Computed values

## GeC(112̄0) surface (space group #166), 13.0 Å film
PET-OMat-S (machine-learned potential) results
γ_surf: 1.50 J/m^2

## rutile GeO₂(001) surface, 4.4 Å film
SevenNet-l3i5 (machine-learned potential) results
γ_surf: 2.05 J/m^2